DFT results

compound & space group & system & theory & result \\
\hline
Co-Cu-Al compound Co$_{3}$CuAl$_{3}$ & R3m, No. 160 & - & r2SCAN & density of states within about 0.2 eV of the Fermi level 0.559 states/eV per atom; spin polarisation near the Fermi level -46.51 %; largest spin moment on one atom 1.998 μB \\
Ga$_{4}$NP$_{2}$As & Pmm2, No. 25 & on the lattice of Al4NP2As & PBEsol & hole mass (harmonic mean over directions) 0.166 m_e \\